FeB (P-6m2) / DFT-HSE06 / mean density of states in a window of roughly ±0.2 eV centred on E_F 0.272 states/eV per atom / mean Fermi velocity ⟨v_F⟩ 5.712 10⁵ m/s
Ta3Cr5 (Cmmm) / DFT-r2SCAN / mean density of states in a window of roughly ±0.2 eV centred on E_F 0.614 states/eV per atom
Ru2AgCu5 (P3m1), under uniaxial strain of -1.5% in the [0001] direction / vdW-DF-cx / mean density of states in a window of roughly ±0.2 eV centred on E_F 0.810 states/eV per atom
W3Pt2Ni (P4/mmm) / DFT-HSE06 / mean density of states in a window of roughly ±0.2 eV centred on E_F 0.486 states/eV per atom / isotropic shear modulus μ (Hill approximation) 161.7 GPa / E_VRH 414.6 GPa / elastic constant C11 670.5 GPa / elastic constant C12 104.8 GPa / elastic constant C13 197.2 GPa
ordered Al0.5Ga0.5N (P21/m) / rev-vdW-DF2 / mean density of states in a window of roughly ±0.2 eV centred on E_F 0.214 states/eV per atom
WCu2Zn (P4/mmm) / r2SCAN-L / mean density of states in a window of roughly ±0.2 eV centred on E_F 0.360 states/eV per atom
Pt8Ag (I4/mmm), using the Fe8Ag cell parameters / DFT-r2SCAN / mean density of states in a window of roughly ±0.2 eV centred on E_F 0.622 states/eV per atom
TlPtAsO6 (P312) / DFT-PBEsol / mean density of states in a window of roughly ±0.2 eV centred on E_F 0.181 states/eV per atom
MoIr2Co (Cmcm) / DFT (LDA) / mean density of states in a window of roughly ±0.2 eV centred on E_F 0.859 states/eV per atom
Ru2Co5Ni3 (P3m1) / BEEF-vdW / mean density of states in a window of roughly ±0.2 eV centred on E_F 1.203 states/eV per atom / spin polarization around the Fermi energy -38.27 % / maximum local spin moment 1.766 μB
NiNb2S4Se2 (C2/m), [001]–[010] shear strain: +1.2% / r2SCAN+D3(BJ) / mean density of states in a window of roughly ±0.2 eV centred on E_F 0.175 states/eV per atom / elastic strain energy 0.204 meV per atom / tangential stress 0.276 GPa
Cu5Ir (Cmmm) / DFT-r2SCAN / mean density of states in a window of roughly ±0.2 eV centred on E_F 0.468 states/eV per atom
BaMoSe3 (P63/mmc) / DFT-PBEsol / mean density of states in a window of roughly ±0.2 eV centred on E_F 0.432 states/eV per atom / spin polarization around the Fermi energy 59.49 % / maximum local spin moment 1.093 μB
TaSi (Cmmm) / optB88-vdW / mean density of states in a window of roughly ±0.2 eV centred on E_F 0.424 states/eV per atom / mean Fermi velocity ⟨v_F⟩ 8.137 10⁵ m/s
Pb2SnHg2Te5 (R3m) / DFT-PBEsol / mean density of states in a window of roughly ±0.2 eV centred on E_F 0.230 states/eV per atom
Ir8Ga (I4/mmm) / DFT-PBEsol / mean density of states in a window of roughly ±0.2 eV centred on E_F 1.086 states/eV per atom
TaNbPdTe6 (Cm) / DFT (LDA) / mean density of states in a window of roughly ±0.2 eV centred on E_F 0.304 states/eV per atom
NbSnSSe3 (Cm) / r2SCAN+rVV10 / mean density of states in a window of roughly ±0.2 eV centred on E_F 0.400 states/eV per atom
Au5Ga3 (P4/mmm) / DFT-HSE06 / mean density of states in a window of roughly ±0.2 eV centred on E_F 0.258 states/eV per atom
Fe3CoSi4 (R3), (0001) plane strained biaxially by +3.6%, remaining dimensions unchanged / DFT-r2SCAN / mean density of states in a window of roughly ±0.2 eV centred on E_F 0.467 states/eV per atom / spin polarization around the Fermi energy -35.74 % / maximum local spin moment 1.402 μB
LaDyCu2Si2 (P-3m1) / DFT-HSE06 (remark: doubtful) / mean density of states in a window of roughly ±0.2 eV centred on E_F 0.736 states/eV per atom
La3SnN2 (I4/mmm) / BEEF-vdW / mean density of states in a window of roughly ±0.2 eV centred on E_F 0.581 states/eV per atom
Zr2CoNiSi2 (C2/m), under uniaxial strain of +1.5% in the [100] direction / optB86b-vdW / mean density of states in a window of roughly ±0.2 eV centred on E_F 0.634 states/eV per atom
Mn3Pd4 (C2/m) / DFT (LDA) (remark: not the ground state) / mean density of states in a window of roughly ±0.2 eV centred on E_F 0.664 states/eV per atom / spin polarization around the Fermi energy -39.28 % / maximum local spin moment 3.726 μB
Zr3Al4 (Immm) / SOGGA11 / mean density of states in a window of roughly ±0.2 eV centred on E_F 0.429 states/eV per atom
Ce2CN2O2 (P-3m1), using the Sm2CN2O2 cell parameters / LDA+U / mean density of states in a window of roughly ±0.2 eV centred on E_F 1.958 states/eV per atom / spin polarization around the Fermi energy 85.65 % / maximum local spin moment 0.772 μB
Co7Pd (P-6m2) / BEEF-vdW / mean density of states in a window of roughly ±0.2 eV centred on E_F 0.869 states/eV per atom / spin polarization around the Fermi energy -67.41 % / maximum local spin moment 1.693 μB
Au3Ge (Pmmn) / DFT-r2SCAN (remark: doubtful: it relaxed to a cell whose proportions differ from the given one's by over 8%) / mean density of states in a window of roughly ±0.2 eV centred on E_F 0.230 states/eV per atom
Ba2Zn2Pb (C2/c) / SOGGA / mean density of states in a window of roughly ±0.2 eV centred on E_F 0.672 states/eV per atom
Ta2Co (I4/mcm), under uniaxial strain of +3% in the [110] direction / DFT-r2SCAN (remark: doubtful: the average over energy may be far from the value at the Fermi level itself, and can even change the other way) / mean density of states in a window of roughly ±0.2 eV centred on E_F 0.830 states/eV per atom
WCuAl (Imma) / HSE12s / mean density of states in a window of roughly ±0.2 eV centred on E_F 0.215 states/eV per atom
FeRh4Zn2Sn (P4/mmm) / DFT-r2SCAN / mean density of states in a window of roughly ±0.2 eV centred on E_F 0.193 states/eV per atom / spin polarization around the Fermi energy -18.87 % / maximum local spin moment 3.503 μB / orbital part of the moment on the most strongly magnetic element 0.059 μB